Calculated properties

Task: estimate the r2SCAN+rVV10 shifted to the HSE06 gap result for Bi3AlS6 (Cmc21, No. 36).
Answer: long-wavelength refractive index 3.19, high-frequency dielectric constant ε∞ 10.2, index of refraction n for 589 nm light 3.73, birefringence Δn at long wavelengths 0.065, optical anisotropy Δn (589 nm) 0.073 and direct absorption onset at α = 1 μm⁻¹ 2.45 eV

Task: estimate the r2SCAN shifted to the HSE06 gap result for BaSrGeO4 (P212121).
Answer: long-wavelength refractive index 1.81, high-frequency dielectric constant ε∞ 3.28, index of refraction n for 589 nm light 1.84, birefringence Δn at long wavelengths 0.026, optical anisotropy Δn (589 nm) 0.028 and Abbe number (νd) 49

Task: estimate the r2SCAN shifted to the HSE06 gap result for KLiPa2S5 (I4/mcm).
Answer: long-wavelength refractive index 3.39, high-frequency dielectric constant ε∞ 11.5, index of refraction n for 589 nm light 2.03, birefringence Δn at long wavelengths 1.348, optical anisotropy Δn (589 nm) 0.696 and direct absorption onset at α = 1 μm⁻¹ 0.83 eV

Q: What does r2SCAN+U shifted to the HSE06 gap give for Co2FeSnO6 (R3)?
A: The long-wavelength refractive index is 2.27, the high-frequency dielectric constant ε∞ is 5.14, the index of refraction n for 589 nm light is 2.38, the birefringence Δn at long wavelengths is 0.043, the optical anisotropy Δn (589 nm) is 0.050 and the Abbe number (νd) is 13.

Q: What does r2SCAN+U shifted to the HSE06 gap give for CrV2MoO6 (R3)?
A: The long-wavelength refractive index is 2.41, the high-frequency dielectric constant ε∞ is 5.83, the index of refraction n for 589 nm light is 2.64, the birefringence Δn at long wavelengths is 0.056, the optical anisotropy Δn (589 nm) is 0.066 and the direct absorption onset at α = 1 μm⁻¹ is 2.39 eV.

Q: What does r2SCAN+U+rVV10 shifted to the HSE06 gap give for NaTiSnCl6 (C2/c, No. 15)?
A: The long-wavelength refractive index is 1.98, the high-frequency dielectric constant ε∞ is 3.90, the index of refraction n for 589 nm light is 2.07, the birefringence Δn at long wavelengths is 0.025, the optical anisotropy Δn (589 nm) is 0.034 and the direct absorption onset at α = 1 μm⁻¹ is 2.65 eV.

Q: What does r2SCAN+rVV10 shifted to the HSE06 gap give for C3H3Cu3I3N3 (Pnma, No. 62)?
A: The long-wavelength refractive index is 2.17, the high-frequency dielectric constant ε∞ is 4.73, the index of refraction n for 589 nm light is 2.57, the birefringence Δn at long wavelengths is 0.028, the optical anisotropy Δn (589 nm) is 0.125 and the direct absorption onset at α = 1 μm⁻¹ is 2.12 eV.

Q: What does r2SCAN+rVV10 shifted to the HSE06 gap give for LiAgNpCl6 (P-31c, No. 163)?
A: The long-wavelength refractive index is 1.90, the high-frequency dielectric constant ε∞ is 3.60, the index of refraction n for 589 nm light is 1.96, the birefringence Δn at long wavelengths is 0.012, the optical anisotropy Δn (589 nm) is 0.012 and the Abbe number (νd) is 17.

Q: What does r2SCAN shifted to the HSE06 gap give for Rb4CaCd3F12 (Im-3m, No. 229)?
A: The long-wavelength refractive index is 1.48, the high-frequency dielectric constant ε∞ is 2.20, the index of refraction n for 589 nm light is 1.49, the Abbe number (νd) is 81, the direct absorption onset at α = 1 μm⁻¹ is 7.38 eV and the calculated absorption onset energy minus bandgap is 1.62 eV.

Task: estimate the r2SCAN shifted to the HSE06 gap result for K5NpO6 (C2/m, No. 12).
Answer: long-wavelength refractive index 1.79, high-frequency dielectric constant ε∞ 3.21, index of refraction n for 589 nm light 1.84, birefringence Δn at long wavelengths 0.013, optical anisotropy Δn (589 nm) 0.015 and Abbe number (νd) 23

Q: What does r2SCAN shifted to the HSE06 gap give for Ba3Ga2TiO8 (P-3m1, No. 164)?
A: The long-wavelength refractive index is 1.97, the high-frequency dielectric constant ε∞ is 3.90, the index of refraction n for 589 nm light is 2.02, the birefringence Δn at long wavelengths is 0.060, the optical anisotropy Δn (589 nm) is 0.063 and the Abbe number (νd) is 31.

Q: What does r2SCAN shifted to the HSE06 gap give for KSr2PuO6 (P21/c)?
A: The long-wavelength refractive index is 2.00, the high-frequency dielectric constant ε∞ is 3.98, the index of refraction n for 589 nm light is 2.08, the birefringence Δn at long wavelengths is 0.032, the optical anisotropy Δn (589 nm) is 0.035 and the Abbe number (νd) is 15.

Q: What does r2SCAN+U shifted to the HSE06 gap give for FeF4 (P212121)?
A: The long-wavelength refractive index is 1.87, the high-frequency dielectric constant ε∞ is 3.50, the index of refraction n for 589 nm light is 1.98, the birefringence Δn at long wavelengths is 0.042, the optical anisotropy Δn (589 nm) is 0.041 and the Abbe number (νd) is 9.5.

Q: What does r2SCAN+rVV10 shifted to the HSE06 gap give for C24H16N2 (P-1)?
A: The long-wavelength refractive index is 2.09, the high-frequency dielectric constant ε∞ is 4.38, the index of refraction n for 589 nm light is 2.74, the birefringence Δn at long wavelengths is 1.045, the optical anisotropy Δn (589 nm) is 2.352 and the direct absorption onset at α = 1 μm⁻¹ is 2.24 eV.

Q: What does r2SCAN shifted to the HSE06 gap give for K2NiCr2Se6 (C2/m)?
A: The long-wavelength refractive index is 3.16, the high-frequency dielectric constant ε∞ is 9.99, the index of refraction n for 589 nm light is 2.67, the birefringence Δn at long wavelengths is 0.800, the optical anisotropy Δn (589 nm) is 0.285 and the direct absorption onset at α = 1 μm⁻¹ is 1.05 eV.

Q: What does r2SCAN shifted to the HSE06 gap + spin-orbit coupling give for Cs3ScBi2 (Ibam, No. 72)?
A: The long-wavelength refractive index is 2.70, the high-frequency dielectric constant ε∞ is 7.27, the index of refraction n for 589 nm light is 2.86, the birefringence Δn at long wavelengths is 0.232, the optical anisotropy Δn (589 nm) is 0.216 and the direct absorption onset at α = 1 μm⁻¹ is 1.21 eV.